Formula & Method & Remark & Band offset VBM(film) − VBM(substrate) [eV] & Band offset CBM(film) − CBM(substrate) [eV] & experimental value \\
\hline
SiSe$_2$(010) on top of orthorhombic SrZrO$_3$(010) & r2SCAN+rVV10 with HSE06 band edges & - & -0.176 & -2.82 & - \\
rhombohedral LaAlO$_3$(10$\bar{1}$4) on top of Si(110) & r2SCAN+rVV10 with HSE06 band edges & - & -4.40 & -0.275 & the interface of LaAlO3 with Si: conduction band offset 2.4 eV (LaAlO3's edge is the higher); the interface of Si with LaAlO3 (amorphous): valence band offset 3.2 eV (Si's edge is the higher) \\
cubic GaN(110) on top of SrMg$_2$As$_2$(10$\bar{1}$1) & r2SCAN+rVV10 with HSE06 band edges & - & -1.16 & -0.0112 & - \\
cubic BN(110) on top of GaP(110) & r2SCAN+rVV10 with HSE06 band edges & - & -1.63 & 1.95 & - \\
AgAlS$_2$(101) on top of cubic SrZrO$_3$(100) & r2SCAN+rVV10 with HSE06 band edges & - & 1.35 & -0.304 & - \\
CaTiO$_3$(010) on top of CaO$_2$(001) & r2SCAN+rVV10 with HSE06 band edges & - & -0.597 & -1.78 & - \\
Li$_2$S(110) on top of Sr$_2$Ta$_2$O$_7$(010) & r2SCAN+rVV10 with HSE06 band edges & - & 2.89 & 2.86 & - \\
F-43m BeTe(100) on P42/nmc ZrO2(001) & r2SCAN+rVV10 with HSE06 band edges & - & 4.46 & 1.15 & - \\
KAs(010) on top of Si(111), fit 3 & r2SCAN+rVV10 with HSE06 band edges & - & 0.158 & 0.389 & - \\
La$_2$O$_2$S(0001) on top of InP(111)B & r2SCAN+rVV10 with HSE06 band edges & - & -1.59 & 1.11 & - \\
AlTaO$_4$(010) on top of SnO$_2$(110) & r2SCAN+rVV10 with HSE06 band edges & - & 1.87 & 4.00 & - \\
SrIn$_2$P$_2$(10$\bar{1}$0) on top of AlGaAs$_2$(100) [zincblende (110)] & r2SCAN+rVV10 with HSE06 band edges & - & 1.60 & 0.853 & - \\
Ga$_2$AsP(112) [zincblende (110)] on top of cubic CdSe(110) & r2SCAN+rVV10 with HSE06 band edges & - & 0.924 & 1.29 & - \\
SrO(100) on top of CaMoO$_4$(001) & r2SCAN+rVV10 with HSE06 band edges & - & 3.21 & 3.17 & - \\
RuP$_2$(010) on top of LaRhO$_3$(110) & r2SCAN+rVV10 with HSE06 band edges & - & -0.187 & -1.29 & - \\
CuBr(110) on top of Si(110) & r2SCAN+rVV10 with HSE06 band edges & - & -0.777 & 0.294 & - \\
I4/mmm Th2N2Te(101) on P63/mmc MoTe2(0001) & r2SCAN+rVV10 with HSE06 band edges & - & 0.877 & 1.71 & - \\
I-42d MgGeAs2(100) on Fm-3m Rb2TeCl6(111) & r2SCAN+rVV10 with HSE06 band edges & - & 1.38 & -0.180 & - \\
Fm-3m MgO(100) on P-3m1 Hf2N2S(0001) & r2SCAN+rVV10 with HSE06 band edges & - & -2.19 & 2.75 & - \\
InI(001) on top of SnS(100) & r2SCAN+rVV10 with HSE06 band edges & - & 0.0387 & 0.226 & - \\
rhombohedral BaTiO$_3$(11$\bar{2}$0) on top of CaCrO$_4$(101) & r2SCAN+rVV10 with HSE06 band edges & - & 1.93 & 2.03 & - \\
ThOS(001) on top of MgAl$_2$C$_2$(0001) & r2SCAN+rVV10 with HSE06 band edges & - & -1.79 & -2.47 & - \\
ScF$_3$(110) on top of CdTe(110) & r2SCAN+rVV10 with HSE06 band edges & - & -5.90 & 1.60 & - \\
La$_2$O$_2$S(0001) on top of Rb$_2$SnCl$_6$(111) & r2SCAN+rVV10 with HSE06 band edges & - & 2.71 & 3.01 & - \\
K$_2$SO$_4$(100) on top of MoSe$_2$(0001) & r2SCAN+rVV10 with HSE06 band edges & - & -1.09 & 5.09 & - \\
F-43m CdS(110) on F-43m CuI(110) & r2SCAN+rVV10 with HSE06 band edges & - & -1.18 & -1.62 & - \\
AlGaN$_2$(100) [wurtzite (11-20)] on top of KF(100) & r2SCAN+rVV10 with HSE06 band edges & - & 6.24 & 2.23 & - \\
Er$_2$O$_2$Se(0001) on top of MoSe$_2$(0001) & r2SCAN+rVV10 with HSE06 band edges & 4f levels left out & 0.629 & 2.20 & - \\
cubic CdSe(100) on top of cubic CdS(100), fit 2 & r2SCAN+rVV10 with HSE06 band edges & - & 0.568 & -0.152 & - \\
LaP(100) on top of SrTiO$_3$(100) & r2SCAN+rVV10 with HSE06 band edges & - & 2.96 & -0.297 & - \\
polar orthorhombic ZrO$_2$(110) on top of Gd$_3$NbO$_7$(100), fit 2 & r2SCAN+rVV10 with HSE06 band edges & 4f levels left out & -0.711 & 0.531 & - \\
Ag$_2$ZnSiS$_4$(010) on top of Bi$_2$O$_2$Se(101) & r2SCAN+rVV10 with HSE06 band edges & - & -0.252 & 1.78 & - \\